Task: estimate the HSE result for a neutral N vacancy (next to 6 Ta) in Ta3Nb2C2N3 (P3m1) (40-atom cell, from the pure elements) (remark: doubtful: it includes the strain energy of another functional's geometry).
Answer: formation energy E<sub>f</sub> 3.5 eV

Q: What does r²SCAN give for a neutral missing As atom (v<sub>As</sub>) (site 1 of 5) in Al<sub>6</sub>As<sub>5</sub>GaP<sub>2</sub> (#44) (28-atom cell, from the pure elements)?
A: The formation energy E<sub>f</sub> is 4.2 eV.

Task: estimate the GGA-PBEsol result for a neutral missing S atom (v<sub>S</sub>) (site 1 of 3) in S<sub>5</sub>Se<sub>2</sub>Zn<sub>7</sub> (#44) (28-atom cell, from the pure elements).
Answer: formation energy E<sub>f</sub> 3.7 eV

Task: estimate the LDA result for a neutral Na-on-Ag antisite in Na4Ag2PSb (Amm2) (32-atom cell, from the pure elements) (remark: doubtful: it includes the strain energy of another functional's geometry).
Answer: formation energy E<sub>f</sub> 0.0 eV